First-principles data

1. Li3GaAlInO6 (Cm): DFT (PBE) volume 9.8 Å³/atom
2. La4N2S3 (#58): DFT (PBE) formation energy -1.94 eV/atom
3. Mg2SnSiN4 (#82), Sb(Si), biaxial ε_∥ = +3% on (001), doping level 1/4: PBEsol+D3(BJ) (remark: doubtful: it includes the strain energy of another functional's geometry) substitution energy 5.54 eV
4. trigonal Te (#154), Bi(Te), 1 in every 27 substituted: DFT (r2SCAN) (remark: doubtful) substitution energy -0.06 eV
5. W2MoSi6(1 0 0) surface (#12), film thickness 11.8 Å: DFT (PBEsol) (remark: doubtful: it includes the strain energy of another functional's geometry) surface energy 2.77 J/m2
6. Bi2Sb4Se3Te6 (C2/m), sheet, 2 layers: PBE+D3(BJ) mean electron effective mass 0.09 m_e
7. Sb2STe2 (C2/m), (010) surface, 8.3 Å film: revPBE+D3(BJ) electron affinity 3.91 eV
8. Pb3Ge2Si (#156), V(Pb)^{×} (next to 4 Ge), 24-atom cell, chemical potentials of the pure elements: DFT (r2SCAN) (remark: doubtful: it includes the strain energy of another functional's geometry) formation energy 1.11 eV
9. Al4HfZrC5 (#160), Zn(Al) (site 1 of 4), 1 in every 12 substituted: rev-vdW-DF2 (remark: doubtful: it includes the strain energy of another functional's geometry) substitution energy 2.84 eV
10. Ni2GeSi, film with its surfaces parallel to the (100) planes, thickness ≈ 9 Å, V substituted for the outermost Ge: DFT (PBEsol) calculated band gap 0.00 eV
11. WMo3Te8 (#44), V(Te)^{×} (site 1 of 4), 24-atom cell, chemical potentials of the pure elements: rev-vdW-DF2 formation energy 2.90 eV
12. HfTiGe2(0 1 0) surface (#38), film thickness 5.7 Å: r2SCAN+rVV10 density of states within about 0.2 eV of the Fermi level 0.800 states/eV per atom
13. ScInN2(11-20) surface (#156), film thickness 5.3 Å: DFT (PBE) surface energy 1.43 J/m2
14. RbKCl2 (P4/mmm), (110) surface, 12.5 Å film: PW91 electron affinity 1.14 eV
15. BiSbSeTe2, free-standing 2D crystal: WC electron affinity 4.62 eV
16. GaAlSb2 (R3m), (11-20) surface, 8.7 Å film: DFT (PBEsol) ionization energy 4.72 eV
17. B2NAs (P-4m2), S substituting for As, 1 in 8: DFT (LDA) (remark: doubtful: it includes the strain energy of another functional's geometry) substitution energy -0.45 eV
18. Na2CdSnSe4 (C2/m): revPBE (remark: doubtful: the gap is so narrow that the bands may be inverted) hole mass (harmonic mean over directions) 0.746 m_e
19. CdI2-type MgI2 (#164), Mg(I)^{×}, I-rich limit, 27-atom supercell: PET-OMat-S+D3(BJ) (machine-learned potential) formation energy 7.83 eV
20. HfTiSe4 (#164): PBE+D3(BJ) density of states within about 0.4 eV of the Fermi level 0.237 states/eV per atom
21. MgZn2O3 (#8), Y(Mg), 1 in every 6 substituted: PET-OMat-S (machine-learned potential) substitution energy -0.92 eV
22. Pb2SO (#26): DFT (LDA) (remark: doubtful: it includes the strain energy of another functional's geometry) energy of mixing from PbO and PbS in the Pbcm structure 165.6 meV/atom
23. LiB2C4 (#65), Al(B), 1 in every 8 substituted: DFT (PBE) lattice constant a 4.516 Å, lattice constant b 7.954 Å, lattice constant c 3.874 Å, mean distance from the doped site to its 3 nearest neighbours 2.077 Å, change in volume per atom 1.865 %
24. rock salt GeC(0 0 1) surface (#225), film thickness 10.8 Å: DFT (PBEsol) work function 4.58 eV